{"compound": "SrAu4Sn6", "space_group": "I-42m", "method": "r²SCAN", "remark": "metallic, and in good metals electrons carry most of the heat", "ratio of bulk modulus to shear modulus": 3.86, "vl [km s⁻¹]": 3.13, "vt [km s⁻¹]": 1.37, "average speed of sound [km s⁻¹]": 1.55, "T_Debye [K]": 156, "κ_min [W/m·K]": 0.37}
{"compound": "cubic Sc2NiAu", "space_group": "Fm-3m, no. 225", "method": "r²SCAN", "density of states at the Fermi level [per eV per atom]": 0.70}
{"compound": "orthorhombic Ag2Au4Ga", "space_group": "Cmmm, no. 65", "method": "r²SCAN", "partial DOS of Ag 4d states at EF per eV and Ag atom": 0.046, "partial DOS of Au 5d states at EF per eV and Au atom": 0.098, "partial DOS of Ga 4s states at EF per eV and Ga atom": 0.066, "partial DOS of Ga 4p states at EF per eV and Ga atom": 0.56}
{"compound": "monoclinic Hg2Cr2TiS6", "space_group": "C2/m, no. 12", "method": "r²SCAN+rVV10", "computed fundamental gap including spin–orbit effects [eV]": 0.00}
{"compound": "monoclinic Ce4N2Te2Se", "space_group": "C2/m, no. 12", "method": "r²SCAN+rVV10", "saturation magnetisation μ_0M_s [T]": 0.20, "spin polarization at EF [%]": 80}
{"compound": "SrRuIn4", "space_group": "Cmcm", "method": "r²SCAN", "CIE L*": 82, "a* value": -1, "b*": 3, "CIELAB chroma": 3}
{"compound": "monoclinic AgBi2TeO8", "space_group": "C2/m, no. 12", "method": "r²SCAN", "ρλ along the worst axis [×10⁻¹⁶ Ω m²]": 51.6}
{"compound": "monoclinic Sr2Mg(OH)6", "space_group": "P2_1/c, no. 14", "method": "HSE06", "computed min. direct gap [eV]": 6.39, "computed fundamental gap including spin–orbit effects [eV]": 6.38}